Calculated properties

According to DFT-HSE06, Al3As2Sb(100) (I-4m2) (d_slab = 4.2 Å) has an ionization energy of 5.60 eV.
According to DFT-PBE, CdZnSb3I(010) (Cc) (d_slab = 10.0 Å) has an ionization energy of 4.57 eV.
At the rev-vdW-DF2 level, Sr3As4(010) (Fdd2) (d_slab = 8.9 Å) shows an ionization energy of 3.43 eV.
At the HSE06@PBE level, the (0001) surface of β-Ge3N4 (P63/m) (4.7 Å film) shows an ionization energy of 6.93 eV.
At the r2SCAN+D3(BJ) level, a two-dimensional crystal of ordered InTe0.5Se0.5 (R3m) (layer number N = 1) (remark: doubtful) shows an ionization energy of 5.62 eV.
At the DFT (LDA) level, Al2CS(11-20) (P3m1) (d_slab = 6.9 Å) shows an ionization energy of 5.13 eV.
At the DFT-r2SCAN level, InGa2Sb3(100) (I-4m2) (d_slab = 6.6 Å) shows an ionization energy of 4.72 eV.
At the PBE+D3(BJ) level, a two-dimensional crystal of BiSbS3 (Pnma) (layer number N = 1) shows an ionization energy of 5.82 eV.